When GaKSb₄ (space group Pnma, #62) is calculated with GLLB-SC, the theoretical excess of the least direct gap over the band gap in GLLB-SC is 0.00 eV.
We ran GLLB-SC on BP7O10N6 (space group P1) and found that its theoretical excess of the least direct gap over the band gap in GLLB-SC is 0.22 eV.
We ran GLLB-SC on Mg₃YAs₃ (space group R3̄, #148) and found that its theoretical excess of the least direct gap over the band gap in GLLB-SC is 0.65 eV.